Computed values

PET-OMat-S (machine-learned potential) predicts that Bi₂Ca [Cmcm] has a formation enthalpy of -0.51 eV/atom.

PBE predicts that SnPdNiAu [P3m1] (remark: doubtful: it includes the strain energy of another functional's geometry) has a formation enthalpy of 0.01 eV/atom.